crystal; symmetry; theory; vertical energy gap from the conduction band edge to the next band up [eV]; minimum VB1–VB2 splitting over states near the VBM [eV]; hole effective mass in the lightest direction [m0]; effective hole mass m_h* along the direction of largest mass [m0]; depth of the highest opposite-spin valence state below the valence band maximum [eV]; vertical energy spacing from the valence band edge to the next band below [eV]
LiSb3O8; P21/c; DFT (r2SCAN); 1.19; 0.00; 3.88; 44.17; 0.00; 0.15
TiMg4N4; P-1; DFT (r2SCAN); 0.85; 0.09; 1.72; 11.27; 0.00; 0.22
SnHf3O8; Immm; DFT (r2SCAN); 1.45; 0.44; 1.82; 2.12; 0.00; 0.46